Computed values

AlCTa2 MAX phase [P63/mmc], -2.4% equibiaxial strain in (10-10) by r²SCAN -> average volume per atom 13.8 A^3/atom
monoclinic Ca4LaY3Zn4 [Cm] by HISS+SOC -> calculated bandgap energy 0.00 eV
L21 Au2InY by SCAN (remark: doubtful) -> avg. Fermi velocity vF 9.040 10⁵ m/s
tetragonal N3Nb2Ta [P4/mmm] by HSE -> average volume per atom 12.6 A^3/atom